DFT results

formula  system  method  remark  specific resistance added to the clean boundary's [fΩ m²]  specific resistance [fΩ m²]  mean electron reflection probability [%]  Landauer conductance per area [×10¹⁵ S/m²]
Al at the Σ7(321)[-111] symmetric tilt GB in bcc Mo  substitutional solute on the Mo site, 5.38 atoms nm⁻²  LAK + Landauer transport  the same calculation in r2SCAN missed its lab check on pure metals' clean boundaries; the solute changed the boundary's structure; may not be converged  0.569  1.37  61.1  0.4458
Co at the symmetric tilt GB in hcp Ru with boundary plane (11-23) and tilt axis [1-100]  substitutional solute on the Ru site, 1.21 atoms nm⁻²  PBEsol + Landauer transport  the same calculation in r2SCAN missed its lab check on pure metals' clean boundaries; what a magnetic solute adds depends strongly on the functional; the functionals differ on the solute's moment; may not be converged  -0.011  0.637  52.4  0.8228
Cl at the Σ17 (410)[001] symmetric tilt grain boundary in fcc Cu  substituting for Cu, 3.79 solute atoms per nm²  r2SCAN + Landauer transport  this method missed its lab check on pure metals' clean boundaries; the solute changed the boundary's structure; may not be converged  0.588  0.717  44.9  0.6259